Computed values

crystal; space group; method; remark; result
Ba2TaN3; C2/c; r2SCAN; -; volume 20.3 Å³ per atom
(211)-oriented Si2BP surface; I2_12_12_1, no. 24; r2SCAN; -; surface energy 1.59 J/m²
ThTa2O7; C2/m; r2SCAN; -; formation energy -3.44 eV per atom
Ce2Ni4Ga3; C2/m, no. 12; r2SCAN; the magnetic order is undecided; "largest atomic moment 0.75 μB; magnetisation 0.00 T; size of the spin polarisation at Fermi level 0.00 %; lead of parallel spins over the best other order -2 meV per magnetic atom"